Calculated properties

crystal	symmetry	system	method	remark	result	observed
Ti3Au4Al	I4/mmm	-	PBEsol+SOC	-	magnetic moment 0.23 μB per atom	-
In3Se4	P-43m	P substituting for Se, 1 in 16	r²SCAN+SOC	-	density of states within about 0.4 eV of the Fermi level 0.282 states/eV per atom	-
Sc3MnAl3Si2 (10-10)	P-62m	slab thickness = 5.7 Å	PBEsol	not the ground state	work function 3.68 eV	-
Mg4YPt2	P42/mnm	-	vdW-DF	-	calculated band gap 0.00 eV	-
scheelite SrWO4	I41/a	Lu substituting for Sr, 25% Lu	r2SCAN	doubtful: differences from other cells or methods may come from unequal k-meshes, smearings or other settings	largest spin moment on one atom 0.371 μB	-
AuSn4Sb (001)	C2/c	slab thickness = 5.9 Å	HISS	doubtful	work function 4.46 eV	-
Ir2Ni5Ga (110)	Fmmm	slab thickness = 8.3 Å	PBEsol	-	work function 5.27 eV	-
YZr2N3	P-3m1	Hf incorporated on the Zr sublattice, substituted fraction x = 1/8	r2SCAN	-	density of states within about 0.4 eV of the Fermi level 0.276 states/eV per atom	-
Y2ScN3 (010)	Immm	slab thickness = 7.1 Å	MS-PBEl	doubtful: it includes the strain energy of another functional's geometry	surface energy 1.00 J/m²	-
Rh3In (100)	Pmmn	slab thickness = 9.0 Å	rMS-RPBEl	doubtful: it includes the strain energy of another functional's geometry	surface energy 1.48 J/m²	-
La2YGaN	P4/mmm	neutral Ga-on-La antisite, 30-atom cell, chemical potentials of the pure elements	PET-MAD-S 1.6 (machine-learned potential)	doubtful: the cell's symmetry or starting geometry may have kept it from a lower structure	formation energy 1.31 eV	-
Hf4Ag3PdCu4	I4mm	-	PBEsol	-	volume 16.1 Å³ per atom	-
MoPd5	-	(10-10)-oriented film, film thickness ca. 8 Å, Miller–Bravais indices {11-20} in the underlying hexagonal lattice	PBEsol	-	density of states within about 0.2 eV of the Fermi level 1.051 states/eV per atom	-
HgGa2Po4	I-42m	-	r2SCAN	-	formation energy -0.20 eV per atom	-
HfSnS2Te2	P-3m1	neutral Sn-on-Hf antisite, 24-atom cell, chemical potentials of the pure elements	PET-OMAD-S (machine-learned potential)	doubtful: it includes the strain energy of another functional's geometry	formation energy 2.85 eV	-
Na2PtSe2	Cmc21	-	HISS	-	calculated smallest direct gap 2.931 eV	-
Zr2BN	Cmcm	-	r2SCAN	-	formation energy -1.38 eV per atom	-
CaTi2Ir3	P4/mmm	-	PBEsol	-	lowest optical phonon at the zone centre (negative if imaginary) 64.55 cm⁻¹	-
BaPbZr2O6	R3	-	r2SCAN	-	formation energy -3.12 eV per atom	-
Y3Au2Zn	P4/mmm	-	PBEsol	-	formation energy -0.70 eV per atom	-
CaPtAl	Pbcm	-	r2SCAN	-	density of states within about 0.4 eV of the Fermi level 0.438 states/eV per atom	-
Ba4Sr8Mg3In	I4mm	-	r²SCAN+SOC	-	density of states within about 0.4 eV of the Fermi level 1.052 states/eV per atom	-
AgTaS3	Cmcm	Au substituting for Ag, 1 in 6	r²SCAN-L	doubtful: it includes the strain energy of another functional's geometry	substitution energy 0.31 eV	-
Ti2Mo6Al (100)	C2/m	slab thickness = 12.1 Å	MACE-MPA-0 (machine-learned potential)	-	surface energy 3.10 J/m²	-
Cr3Pd2 (110)	I4/mmm	slab thickness = 3.9 Å	HSE06	-	calculated band gap 0.00 eV	-
BaPt2In (11-20)	P63/mmc	slab thickness = 11.6 Å	r²SCAN+SOC	doubtful: it includes the strain energy of another functional's geometry	surface energy 0.89 J/m²	-
Y4Cu2ZnGa	R-3m	neutral Y vacancy (next to 4 Cu, 3 Ga and 1 Zn), 32-atom cell, from the pure elements	HSE06	doubtful: it includes the strain energy of another functional's geometry	formation energy 2.38 eV	-
Cd2SnGeAs4	I-4	-	PBEsol	-	volume 26.4 Å³ per atom	-
Al2PSb	R3m	neutral Al vacancy (next to 3 P and 1 Sb), 72-atom cell	r2SCAN	-	mean outward shift of the defect site's first shell of neighbours -0.520 Å; largest shift of a host atom 2.251 Å	-
SnGeSeTe	R3m	(11-20) surface, 4.2 Å film	HSEsol	-	ionization energy 5.18 eV	-
MgAu4Zn2Al	R-3m	Ge incorporated on the Al sublattice, substituted fraction x = 1/4	HSE06	doubtful: it includes the strain energy of another functional's geometry	substitution energy 1.44 eV	-
beta-As2Te3	R-3m	Ni substituting for Te (3-fold site), 1 in 21	HSE06	-	calculated widest gap near the Fermi level 0.297 eV; calculated gap between filled and empty levels 0.297 eV	undoped As2Te3 (monoclinic, C2/m): band gap = 1.0 eV (0 K)